Formula, Symmetry, Method, Result
Sc₂NiSi₂, C2/m, r²SCAN, "electrons per atom (filled shells, Sc 3d) 1.9; band centre from the Fermi level (filled shells, Sc 3d) -2.03 eV; electrons per atom (filled shells, Ni 3d) 8.9; band centre from the Fermi level (filled shells, Ni 3d) -2.37 eV; electrons per atom (filled shells, Si 3p) 3.2; band centre from the Fermi level (filled shells, Si 3p) -3.23 eV"
CaNi₂O₄, C2/m, r2SCAN+U, mean electron effective mass 2.40 m_e
Au₂ZnIn, P4mm, r²SCAN, states at the Fermi level 0.24 per eV per atom
Y₂ScP₃, I4/mmm, r²SCAN, theoretical band gap 0.00 eV
CaBiCuS₃, P2₁/m, r2SCAN shifted to the HSE06 gap, refractive index at 589 nm (at 18° from a) 3.01; refractive index at 589 nm (along b) 3.05; refractive index at 589 nm (at 29° from c) 3.18
MgAg6Zn2, C2/c, r²SCAN, volume 16.8 Å³/atom
lithium orthothioborate (Li₃BS₃), Pnma, r2SCAN + SOC, valence spin splitting 0.00 meV; valence spin splitting coefficient α 0.00 eV Å; conduction spin splitting 0.00 meV; conduction spin splitting coefficient α 0.00 eV Å
C₁₈H₂₆N₄O₁₂Zn, P1̄, r2SCAN+rVV10, hole mass (at 7° from the normal to the bc plane) 10 m_e
MnFe₄Pt₁₅, P4/mmm, r²SCAN, formation energy -0.34 eV/atom
Cu₂FeIrO₄, P3̄m1, r2SCAN+U, "sizes of spin moments (with spin-orbit coupling, Fe) 4.00 μB"
TaZn2Al, P4/mmm, r²SCAN, unscreened plasma energy of free electrons 5.24 eV; least unscreened plasma energy over polarisations 5.13 eV; lowest plasmon 17.02 eV; sunlight absorbed by an opaque piece 49 %; daylight through a 10 nm film 23 %; width of hyperbolic range 0.00 eV
Ca₂Co(CN)₂, Ibam, HSE, theoretical gap of one spin 1.13 eV
PaZrBr₅, P2₁/m, r2SCAN+rVV10, volume 28.4 Å³/atom
Ca2Pt4Ga3Bi, P-4m2, r²SCAN, field gradient Vzz (Ca) 1.78 ×10²¹ V/m²; field gradient's asymmetry (Ca) 0.32; quadrupole coupling size (Ca) 1.76 MHz; highest NQR line (Ca) 0.373 MHz; field gradient Vzz (Bi) -27.6 ×10²¹ V/m²; field gradient's asymmetry (Bi) 0.00
"(2,2'-bipyridine)tetrachloroplatinum(IV) (PtC₁₀N₂H₈Cl₄)", P1̄, HSE, theoretical least direct gap 3.56 eV; theoretical band gap with spin-orbit coupling 3.31 eV; theoretical least direct gap with spin-orbit coupling 3.34 eV
BaAgCd₂, Cmcm, r²SCAN, mean Bader charge (Ba) 1.19 e; mean Bader charge (Ag) -0.61 e; mean Bader charge (Cd) -0.29 e
HfRhIr₂, P4/mmm, r²SCAN, absorption of a small sphere in water (400 to 700 nm) 11 μm²/μm³; absorption of a small sphere in water (700 to 1350 nm) 4.2 μm²/μm³
titanium ditelluride (TiTe₂), P6₃mc, r2SCAN+rVV10, wavelength (dip in reflectance) 630 nm; reflectance (dip in reflectance) 30 %
NbPd₄Au₂, P1, r²SCAN, "electrons per atom (filled shells, Nb 4d) 4.0; band centre from the Fermi level (filled shells, Nb 4d) -3.15 eV; electrons per atom (filled shells, Pd 4d) 9.3; band centre from the Fermi level (filled shells, Pd 4d) -2.93 eV; electrons per atom (filled shells, Au 5d) 9.6; band centre from the Fermi level (filled shells, Au 5d) -4.78 eV"
NaLiTiS₃, P2₁/m, r2SCAN shifted to the HSE06 gap, refractive index at 589 nm (at 23° from a) 2.85; refractive index at 589 nm (at 23° from c) 3.11; refractive index at 589 nm (along b) 4.25
AgAu14Ge, Amm2, r²SCAN, volume 17.6 Å³/atom
RaCuTe2O7, Ama2, r²SCAN, energy above hull 0.0 meV/atom; cohesive energy 4.22 eV/atom; density 6.82 g/cm³; formation energy with spin-orbit coupling -1.497 eV/atom
NiCu₄Zn₄, I4/mmm, r²SCAN, quadrupole coupling size (Cu) 9.93 MHz; highest NQR line (Cu) 4.98 MHz; field gradient Vzz (Zn) 0.36 ×10²¹ V/m²; field gradient's asymmetry (Zn) 0.53; quadrupole coupling size (Zn) 1.05 MHz; highest NQR line (Zn) 0.300 MHz
Mg₂AuGa₂, C2/m, r²SCAN, mean Bader charge (Mg) 1.57 e; mean Bader charge (Au) -2.13 e; mean Bader charge (Ga) -0.50 e
Ag₂Sn₃Se₈, C2/m, r2SCAN+rVV10, states at Fermi level with spin-orbit coupling 0.31 per eV per atom
C₁₈H₄₈GeSi₄, R3, r2SCAN+rVV10, gap slope with pressure 150 meV/GPa; theoretical gap slope with log volume -1.53 eV; theoretical least direct gap slope with log volume -1.79 eV; hydrostatic bulk modulus 10.2 GPa
SrNi₂PH, Cmcm, HSE, theoretical band gap 0.00 eV
NdMn₃V₄O₁₂, R3̄, r2SCAN+U, density 5.62 g/cm³
Li₄HfIrO₆, C2, r²SCAN, volume 9.5 Å³/atom
Eu₂As₂O₇, P1, r²SCAN, resistivity times mean free path along worst axis 343 ×10⁻¹⁶ Ω m²; spin polarisation of current 100 %
Ag₂AuIrCl₈, P1̄, r2SCAN+rVV10, volume 22.5 Å³/atom
Ti2Co3Si, P63/mmc, r²SCAN, interband ε2 (0.5 eV) 75; interband ε2 (0.75 eV) 59; interband ε2 (1 eV) 58; interband ε2 (1.25 eV) 44; interband ε2 (1.5 eV) 33; interband ε2 (2 eV) 25